Calculated properties

According to LAK on r²SCAN geometries, an O atom (bonded to 3 In; 3.72 Å from the defect) at interstitial H (charge -1; as H on metal; nearest metals In at 1.9 Å, In at 2.0 Å, Ga at 2.7 Å, In at 3.2 Å and In at 3.2 Å) in amorphous indium gallium oxide with an atomic In:Ga ratio of 3:1 (remark: such values missed their lab check; a learned potential made the glass; usually not the lowest form at this charge; includes a lasting rearrangement of the glass) has an oxygen-17 quadrupolar coupling C_Q of 3.94 MHz. At the DD-PBE0 on HSE06 geometries level, the complex formed by a calcium-on-gallium substitution and a germanium-on-gallium substitution in monoclinic gallia (charge +1, spin 1/2, on the Ga site with 4 O at a mean 1.84 Å and the Ga site with 6 O at a mean 2.00 Å, about C1 symmetry, nucleus: O with 2 Ga at 1.91 to 2.07 Å and 1 Ca at 2.31 Å, with the most spin) shows an isotropic ¹⁷O HFCC of -55.2 MHz, a ¹⁷O dipolar hyperfine coupling T (A∥ = a_iso + 2T) of -128 MHz, a ¹⁷O quadrupole coupling constant of -14.5 MHz and a N↑ − N↓ in the atom's Voronoi cell of 0.868 electrons. At the r2SCAN level, the 12 Zn atoms in amorphous indium zinc oxide with an atomic In:Zn ratio of 5:1 (pristine, quenched model 3) (remark: such values missed their lab check; a learned potential made the glass) shows an average magnitude of the ⁶⁷Zn quadrupole coupling constant C_Q over all Zn atoms of 18.2 MHz, a magnitude of the ⁶⁷Zn quadrupole coupling constant C_Q averaged over the 8 atoms with 4 O nearest neighbors of 19.9 MHz and a magnitude of the ⁶⁷Zn quadrupole coupling constant C_Q averaged over the 4 atoms with 5 O nearest neighbors of 14.8 MHz. At the PBEsol level, the complex formed by a zinc-on-scandium substitution and a vacancy on the scandium sublattice in cubic scandium(III) oxide (Ia-3) (lowest-energy state along the hop path) (remark: the pair may not be bound; a rival form or path lies close; not checked against measurements) shows a P_min (q = -4, EF at VBM), lowest principal value of the elastic dipole tensor Pij (P > 0 for expansion) of 10.4 eV, a middle eigenvalue of the elastic dipole tensor, charge state -4, EF at the valence band maximum (positive for lattice expansion) of 11.5 eV and a maximum principal elastic dipole, charge -4, EF − E_VBM = 0 (positive for expansion) of 17.8 eV. At the rev-vdW-DF2 level, TiCpCl3 adsorbed on Si/Ti-terminated C54-TiSi2(131) (axes a < b < c) (remark: this method missed its lab check; some starts fell apart, so it may be short-lived) shows an E_ads (negative if bound) of -2.83 eV and a formation energy ΔEf with respect to solid titanium and gaseous CH₄, HCl and H₂ of -1.68 eV. At the r2SCAN level, a chromium-on-indium substitution in InP (indium monophosphide) (charge state 0, 3 unpaired spins) (remark: rough, as its electronic state depends on the k-points) shows a smallest eigenvalue of the on-site force-constant matrix of Cr of 9.3 eV/Å², an on-site force constant of Cr along the intermediate principal axis of 9.3 eV/Å² and a Cr self-force constant along the stiffest principal axis of 10.1 eV/Å². At the r²SCAN ΔSCF on r²SCAN+rVV10 geometries level, a surface Si atom (bonded to O and 2 Si, and to F of the adsorbate; 1.5 Å below the adsorbate-free surface's top heavy atom) beside reacted NF3 (split into F2N (on Ge) and F (on Si)) on Si₀.₅Ge₀.₅(100) passivated with OH on the Si end and H on the Ge end of every dimer, switching sides from one dimer to the next in the row (adsorbed at an areal density of 0.82/nm²) (remark: one random arrangement of the alloy; other products may be lower) shows a Si 2p3/2 core-level binding energy (CLBE, from the surface's pre-adsorption vacuum level, aligned to one measured peak) of 105.43 eV, a Si 2p3/2 binding energy shift relative to the substrate peak of 1.79 eV, a Si 2p3/2 core-level shift excluding final-state screening, relative to the same line of the substrate of 0.86 eV and a final-state relaxation term in BE(Si 2p3/2) − BE(substrate Si 2p3/2) of 0.93 eV. According to PBEsol ΔSCF on r²SCAN+rVV10 geometries, a Mo atom (in Cl4Mo; bonded to 4 Cl, and to 3 Ti of the surface) of the adsorbed product of the step MoCl5 → MoCl4* + Cl* on clean Ti(0001) (adsorbed at an areal density of 0.84/nm²) (remark: not checked against measurements; the product may have lower forms; less sure for a transition metal in a compound) has a Mo 3d5/2 core-level shift vs. Mo bonded to 6 C in gaseous molybdenum hexacarbonyl (adsorbate-free surface work function added) of -2.92 eV. At the B2GP-PLYP-D3(BJ)//ωB97X-D3(BJ) level, the gas-phase dissociative ionization e⁻ + Nb(O)H(OiPr)2 → Nb(O)H(OiPr)⁺ (rearranged) + OiPr + 2 e⁻ (remark: not checked against measurements; a ground state's spin is unsure) shows a 0 K thermochemical threshold energy of 12.65 eV. According to LAK on r²SCAN geometries, an O atom (bonded to 3 In; 3.19 Å from the defect) at an O vacancy holding one H (charge +1; as H on metal; the missing O was bonded to 2 In and 2 Ga; nearest metals Ga at 1.9 Å, Ga at 2.4 Å, In at 2.4 Å, In at 2.8 Å and In at 3.4 Å) in amorphous In-Ga-Zn oxide (In:Ga:Zn = 2:3:1) (remark: such values missed their lab check; a learned potential made the glass) has an oxygen-17 quadrupolar coupling C_Q of 5.86 MHz. According to r²SCAN on r²SCAN+rVV10 geometries, a vacuum-separated ZrO₂ (-111) slab containing 6 cation layers and constructed from the monoclinic structure (space group P21/c) (adsorbate 2 H₂O on each face, 2 Gd on Zr site(s) and 1 O vacancy per 44 Å² surface cell, dopants in the outermost cation layer) (remark: not checked against measurements; sensitive to the arrangement of H) has an E_vac offset change vs. undoped film (dopant-side face − far face) of -1.48 eV. According to r2SCAN, an O atom (bonded to 2 In and 1 Zn at 1.98 to 2.08 Å) in amorphous indium zinc oxide with an atomic In:Zn ratio of 1:2 (pristine, quenched model 6) (remark: such values missed their lab check; a learned potential made the glass) has an oxygen-17 quadrupolar coupling C_Q of -4.06 MHz and a quadrupole asymmetry parameter η of 0.47. At the rev-vdW-DF2 level, the atomic Si adsorbate on the Al-terminated NiAl (100) facet (silicon in the energetically favored site, area density 1.5 nm⁻²) (remark: this method missed its lab check on pure metals; the clean slab may be magnetic) shows an E_ads(Si) referenced to Si(s), negative if exothermic of -0.80 eV. At the HSE06 level, the complex formed by an yttrium-on-aluminum substitution and a vacancy on the nitrogen sublattice in AlN (aluminium nitride) (charge -1, spin 1, about Cs symmetry, nucleus: N with 4 Al at 1.91 to 1.95 Å and 1 Y at 2.89 Å, 2.89 Å from the atom with the most spin) (remark: the ground state is unsure) shows an isotropic ¹⁴N hfcc of 10.5 MHz, a dipolar hyperfine coupling T of ¹⁴N (A∥ = A_iso + 2T) of 0.91 MHz, a ¹⁴N nuclear quadrupole coupling constant of 0.39 MHz, a η of 0.03, a N↑ − N↓ in the atom's Voronoi cell of 0.057 electrons and an atomic s spin population ρs (PAW sphere) of 0.007 electrons. At the RPBE//rev-vdW-DF2 level, SiHCl₃ adsorbed on Ru/Si-terminated CsCl-type RuSi(110) precovered with 12.3 O per nm² (periodic surface cell of 0.97 square nanometres) (remark: the same calculation in rev-vdW-DF2 missed its lab check on clean surfaces; the surface itself rearranges; the layer rearranges into a lower form than its reference; the layer has a lower arrangement that the search missed; the search may have missed a lower arrangement of the layer; may include a further rebuilding of the surface) shows an E_ads (negative if bound) of 0.25 eV. At the r²SCAN on r²SCAN+rVV10 geometries level, a free-standing (101) film of 6 cation layers cut from tetragonal (P42/nmc) HfO2 (indexed on a 3.6 × 3.6 × 5.2 Å cell, with 2 H2O taken up on each face, doped with 1 Al for Hf and 1 interstitial H per 45 Å² cell, dopants in the second cation layer at the face with the lower vacuum level before doping) (remark: not checked against measurements; the doped film is only metastable; sensitive to the arrangement of H) shows a change with doping in E_vac(high) − E_vac(low), with high and low denoting the faces as ranked before doping of -0.16 eV. According to PBEsol, the band of the C-H stretch of CH3 bonded to N (mixed with the symmetric C-H stretch of CH3 bonded to Si; the higher in wavenumber of 2 such; one mode per cell) at the reacting site after the step SiMe3(NMe2) → SiMe3* + NMe2* on W(110), with half a layer of O in threefold hollows (2×1) (1.1 nm² cell) (remark: the product may have lower forms) has an average length of the bonds undergoing the stretching vibration of 1.108 Å. According to r²SCAN+rVV10, Si on Sn's site in free-standing monolayer SnO (remark: the same atoms are lower as another defect; not checked against measurements) has a formation energy when neutral (from diamond-structure Si and α-Sn) of -0.44 eV. According to HSE06 on r²SCAN geometries, a Zn atom (bonded to 4 O; 2.86 Å from the defect) at interstitial H (charge +1; as a hydroxyl; nearest metals Zn at 2.2 Å, Zn at 2.3 Å, Zn at 2.5 Å, Zn at 2.8 Å and Zn at 2.9 Å) in amorphous indium zinc oxide with an atomic In:Zn ratio of 1:5 (remark: such values missed their lab check; a learned potential made the glass) has a ⁶⁷Zn NQCC (C_Q) of 17.9 MHz. At the transition-state theory on r²SCAN+rVV10 level, a single Co adatom on Cu(111) with Mg in a quarter of its top layer (remark: not checked against measurements; a lower route may have been missed; the added element's arrangement is assumed; the prefactor is assumed, and may be tenfold off) shows a per-path rate constant for adatom exchange with a surface atom at 25 °C of 0.00059 s⁻¹, a per-path rate constant for adatom exchange with a surface atom at 100 °C of 0.94 s⁻¹, a per-path rate constant for adatom exchange with a surface atom at 250 °C of 4200 s⁻¹ and a per-path rate constant for adatom exchange with a surface atom at 400 °C of 440000 s⁻¹. According to r2SCAN, an O atom (bonded to 1 In and 3 Zn; 2.32 Å from the defect) at an O vacancy with one H 2.7 Å away (charge -1; as H on metal; the missing O was bonded to 1 In and 3 Zn; the metals nearest to the vacant site are In at 1.4 Å, Zn at 2.2 Å, Zn at 2.4 Å, Zn at 3.0 Å and In at 3.2 Å) in InGaZnO₄ in the amorphous phase (remark: such values missed their lab check; a learned potential made the glass; metals trap two of the electrons, and in HSE06 such forms are almost never as stable as charge +1; includes a lasting rearrangement of the glass) has an oxygen-17 quadrupolar coupling C_Q of -2.53 MHz and a quadrupole asymmetry parameter η of 0.85. According to r²SCAN molecular dynamics, one impact of a neutral 15 eV Ar atom on restructured amorphous Si₃N₄ with fluorine and NH (incident along the surface normal, impact point 0.1 Å from the centre of the widest gap among the topmost atoms, path 0.24 Å from H at 1.7 Å below the top and 0.37 Å from N at 2.5 Å below the top, substrate at 0 K, depths relative to the highest host atom, positive downward) (remark: one trajectory, not a mean; a learned potential made the glass) has a nearest-neighbor distance dNN of the projectile at 1.3 fs of 2.97 Å, a nearest-neighbor distance dNN of the projectile at 8.8 fs of 2.33 Å, a nearest-neighbor distance dNN of the projectile at 16.3 fs of 1.77 Å, a nearest-neighbor distance dNN of the projectile at 24.3 fs of 1.77 Å, a nearest-neighbor distance dNN of the projectile at 29.4 fs of 1.96 Å and a nearest-neighbor distance dNN of the projectile at 36.6 fs of 2.13 Å. According to ωB97X-D3(BJ), the product complex of the gas-phase abstraction Ru(CH2CHCH2)2(cod) + OH → Ru(cyclo[CH2CH2CHCHCH2CHCHCH])(CH2CHCH2)2 + H2O (doublet; cod: 1,5-cyclooctadiene) has a carbon–hydrogen distance for the bond that the reaction cleaves of 2.20 Å, a MBO of the C–H bond that breaks in the reaction of 0.07, a d(O–H) for the bond formed by the reaction of 0.97 Å and a Mayer bond order (MBO) of the O–H bond created during the reaction of 0.98. At the LAK on r²SCAN geometries level, an O atom (bonded to 2 In and 1 Ga; 3.00 Å from the defect) at an O vacancy holding two H (charge +2; as one H on metal and a hydroxyl; the missing O was bonded to 1 In and 2 Ga; nearest metals Ga at 2.0 Å, Ga at 2.1 Å, In at 2.4 Å, In at 3.0 Å and Ga at 3.7 Å) in amorphous indium gallium oxide with an atomic In:Ga ratio of 2:1 (remark: such values missed their lab check; a learned potential made the glass) shows an oxygen-17 quadrupolar coupling C_Q of 4.05 MHz. According to r²SCAN+rVV10, C2H4 adsorbed on Ge(100)-(2×1), with one Cl on each dimer atom (coverage 0.78 per nm², intact) (remark: at best metastable, as a reacted form is lower in r2SCAN+rVV10) has a deformation energy of the surface of 0.00 eV, an adsorbate deformation energy of 0.00 eV, an interaction energy of adsorbate and substrate frozen in their adsorbed geometries of -0.17 eV, a change in nonlocal dispersion energy on adsorption of -0.10 eV, a ΔE_ZPE on adsorption of 0.02 eV and a maximum adsorbate vibrational wavenumber (harmonic approximation) of 3223 cm^-1. At the r²SCAN ΔSCF level, a Ga atom (neighbours O at 1.83, 1.84, 1.85 and 1.85 Å; nearest metal Zn at 2.90 Å; 2.33 Å from the defect) at an O vacancy (charge +2; the missing O was bonded to 1 In, 2 Ga and 1 Zn; nearest metals In at 2.0 Å, Ga at 2.3 Å, Zn at 2.4 Å, Ga at 2.4 Å and In at 2.7 Å) in amorphous 1:3:2 indium-gallium-zinc oxide (remark: not checked against measurements; a learned potential made the glass; includes a lasting rearrangement of the glass; without the cell's charged background, about 0.2 eV higher per unit of positive charge) shows a Ga 2p core-level binding energy shift relative to the Ga average in the defect-free film of 0.18 eV. At the HSE06 level, C on O's site next to interstitial Cu in alpha-Al2O3 (R-3c) (charge 0, spin 1/2, about C1 symmetry, nucleus: O with 4 Al at 1.92 to 2.07 Å and 1 Cu at 2.05 Å, 2.05 Å from the atom with the most spin) shows an isotropic ¹⁷O HFCC of -36.9 MHz, a ¹⁷O dipolar hyperfine coupling T (A∥ = a_iso + 2T) of -7.49 MHz, a ¹⁷O quadrupole coupling constant of 1.80 MHz, a η of 0.40, a N↑ − N↓ in the atom's Voronoi cell of 0.041 electrons and an atomic s spin population ρs (PAW sphere) of 0.004 electrons. At the r²SCAN+rVV10 level, DMAS on bare Ni(100) (coverage 1.04 per nm², reacted: split into SiC2H6N (on Ni) and 3 × H (on Ni), 3 Si-H bonds opened) shows a closest bonding distance of adsorbate Si to surface Ni of 2.21 Å and a closest bonding distance of adsorbate H to surface Ni of 1.77 Å. According to binary-encounter-Bethe (BEB) theory on G0W0 levels//ωB97X-D3(BJ), gaseous SiH2(NEt2) (name: (diethylamido)dihydridosilicon) (remark: not checked against measurements) has an electron energy at the ionization cross section maximum of 70 eV. At the r2SCAN level, the complex formed by a gallium-on-zirconium substitution and the fluorine interstitial in baddeleyite (zirconium oxide) (energetically preferred configuration in each charge state) (remark: not checked against measurements) shows a relaxation volume for q = -2, EF at the VBM of -1.6 Å3, a relaxation volume for q = -2, EF at the CBM of -1.9 Å3, a gradient of formation energy against tensile biaxial strain, (001) plane, charge -2, p-type limit (EF at VBM) of 95 meV/% and a formation energy change per unit tensile strain under [100] uniaxial stress, q = -2, EF at the valence band maximum of 41 meV/%. According to RPBE//rev-vdW-DF2, the reaction SiH3N(CH3)2* → N(CH3)2* + SiH3* on Co/Si-terminated CoSi(100) precovered with 1.9 (EtCp) per nm² (1.56 nm² cell) (remark: only an estimate, as no saddle converged; the clean surface's cell may differ in width) has a TS energy shift, covered minus clean surface, gas-referenced of 0.32 eV. According to ωB97M-V/SMD//B3LYP-D4, the conversion of H₂O₂ and Hf(OH)₃(NHHfF₃) to HfF₃(OOH) and Hf(OH)₃(NH₂) in an aqueous medium (1 molar in pure water, molecules treated as undissociated, explicit solvent omitted) (remark: checked against only a few measurements) has a Gibbs free energy of reaction at 25 °C of -57.0 kJ/mol and a reaction electronic energy of -50.7 kJ/mol.